Relaxed structures from a DFT study of Ti substituting for Al at the coincidence interface of NiAl(110) with two sheets of graphene

They can include metastable forms and reference structures, such as a clean host or a free molecule. Learned potentials proposed many of the starting structures, and made any amorphous part.

A slab (Al53C80Ni54Ti), relaxed in r2SCAN+rVV10 with the first 58 atoms held:
188
Lattice="8.5725 0 0 0 12.1234 0 0 0 30.2" pbc="T T F"
C 2.044 1.199 9.864
C 3.47 1.199 9.864
C 6.331 1.199 9.865
C 7.757 1.199 9.866
C 1.327 2.412 9.865
C 4.187 2.412 9.863
C 5.614 2.412 9.862
C 8.474 2.412 9.865
C 2.045 3.624 9.863
C 3.47 3.624 9.86
C 6.331 3.624 9.861
C 7.756 3.624 9.864
C 1.327 4.836 9.861
C 4.188 4.836 9.86
C 5.614 4.836 9.861
C 8.475 4.836 9.862
C 2.044 6.049 9.86
C 3.47 6.049 9.861
C 6.331 6.049 9.863
C 7.757 6.049 9.862
C 1.327 7.261 9.861
C 4.188 7.262 9.86
C 5.614 7.262 9.861
C 8.475 7.261 9.862
C 2.045 8.473 9.863
C 3.47 8.473 9.86
C 6.331 8.473 9.861
C 7.756 8.473 9.864
C 1.327 9.686 9.865
C 4.187 9.686 9.863
C 5.614 9.685 9.862
C 8.474 9.686 9.865
C 2.044 10.899 9.864
C 3.47 10.899 9.864
C 6.331 10.898 9.865
C 7.757 10.898 9.866
C 1.327 12.11 9.864
C 4.188 12.11 9.863
C 5.613 12.11 9.865
C 8.475 12.11 9.866
Al 0.838 2.009 13.417
Al 3.696 2.007 13.418
Al 6.553 2.006 13.42
Al 0.839 6.049 13.422
Al 3.695 6.049 13.416
Al 6.554 6.049 13.416
Al 0.838 10.088 13.417
Al 3.696 10.09 13.418
Al 6.553 10.091 13.42
Ni 2.267 4.027 13.597
Ni 5.124 4.03 13.598
Ni 7.98 4.028 13.596
Ni 2.267 8.07 13.597
Ni 5.124 8.068 13.598
Ni 7.98 8.07 13.596
Ni 2.263 12.11 13.598
Ni 5.123 12.11 13.597
Ni 7.985 12.11 13.596
C 0.568 1.143 6.494
C 3.429 1.143 6.494
C 4.854 1.143 6.494
C 7.716 1.143 6.494
C 1.286 2.356 6.494
C 2.711 2.356 6.494
C 5.572 2.356 6.494
C 6.997 2.356 6.494
C 0.568 3.568 6.493
C 3.429 3.568 6.493
C 4.854 3.568 6.493
C 7.716 3.568 6.493
C 1.286 4.78 6.492
C 2.711 4.78 6.492
C 5.572 4.78 6.492
C 6.997 4.78 6.492
C 0.568 5.993 6.492
C 3.429 5.993 6.492
C 4.854 5.993 6.492
C 7.716 5.993 6.492
C 1.286 7.205 6.492
C 2.711 7.205 6.492
C 5.572 7.205 6.492
C 6.997 7.205 6.492
C 0.568 8.417 6.493
C 3.429 8.418 6.493
C 4.854 8.417 6.493
C 7.716 8.418 6.493
C 1.286 9.63 6.494
C 2.711 9.63 6.493
C 5.572 9.63 6.494
C 6.997 9.63 6.494
C 0.568 10.842 6.494
C 3.429 10.842 6.494
C 4.854 10.842 6.494
C 7.716 10.842 6.494
C 1.286 12.055 6.494
C 2.711 12.054 6.494
C 5.572 12.055 6.494
C 6.997 12.054 6.494
Ni 2.267 2.007 15.533
Ni 5.123 2.007 15.533
Ni 7.982 2.005 15.532
Al 0.836 4.027 15.509
Al 3.695 4.028 15.511
Al 6.553 4.026 15.51
Ni 2.266 6.048 15.534
Ni 5.125 6.048 15.533
Ni 7.981 6.048 15.535
Al 0.837 8.07 15.509
Al 3.695 8.068 15.511
Al 6.554 8.07 15.51
Ni 2.267 10.089 15.533
Ni 5.123 10.089 15.534
Ni 7.982 10.092 15.532
Al 0.837 12.11 15.515
Al 3.695 12.11 15.512
Al 6.553 12.11 15.513
Al 0.839 2.005 17.544
Al 3.695 2.009 17.543
Al 6.551 2.005 17.543
Ni 2.265 4.032 17.523
Ni 5.125 4.031 17.523
Ni 7.981 4.023 17.521
Al 0.834 6.047 17.543
Al 3.695 6.047 17.544
Al 6.556 6.048 17.543
Ni 2.265 8.063 17.523
Ni 5.125 8.063 17.523
Ni 7.982 8.072 17.521
Al 0.839 10.09 17.544
Al 3.695 10.086 17.543
Al 6.551 10.09 17.543
Ni 2.271 12.109 17.532
Ni 5.12 12.109 17.531
Ni 7.981 12.109 17.534
Ni 2.272 2.008 19.567
Ni 5.118 2.007 19.567
Ni 7.982 2.005 19.569
Al 0.836 4.025 19.551
Al 3.695 4.029 19.554
Al 6.555 4.025 19.551
Ni 2.258 6.046 19.568
Ni 5.132 6.047 19.568
Ni 7.981 6.046 19.576
Al 0.836 8.069 19.551
Al 3.695 8.064 19.554
Al 6.555 8.068 19.551
Ni 2.272 10.086 19.567
Ni 5.118 10.085 19.566
Ni 7.981 10.088 19.568
Al 0.843 12.108 19.564
Al 3.695 12.108 19.575
Al 6.547 12.108 19.564
Al 0.839 1.998 21.575
Al 3.695 2.015 21.596
Al 6.551 1.998 21.574
Ni 2.256 4.03 21.56
Ni 5.133 4.03 21.559
Ni 7.982 4.016 21.576
Al 0.835 6.046 21.584
Al 3.695 6.046 21.573
Al 6.556 6.045 21.584
Ni 2.257 8.062 21.559
Ni 5.134 8.062 21.559
Ni 7.981 8.075 21.576
Al 0.839 10.094 21.574
Al 3.695 10.077 21.595
Al 6.551 10.094 21.575
Ni 2.297 12.107 21.632
Ni 5.093 12.108 21.632
Ni 7.981 12.108 21.576
Ni 2.239 2.009 23.495
Ni 5.152 2.007 23.497
Ni 7.981 2.027 23.49
Ni 2.284 6.046 23.488
Ni 5.106 6.045 23.488
Ni 7.981 6.046 23.494
Ni 2.239 10.084 23.497
Ni 5.151 10.083 23.495
Ni 7.982 10.064 23.49
Al 0.841 4.046 23.695
Al 3.695 4.006 23.688
Al 6.549 4.045 23.695
Al 0.841 8.046 23.694
Al 6.549 8.045 23.695
Al 3.695 8.086 23.688
Al 0.82 12.108 23.703
Al 6.571 12.107 23.703
Ti 3.695 12.107 23.754
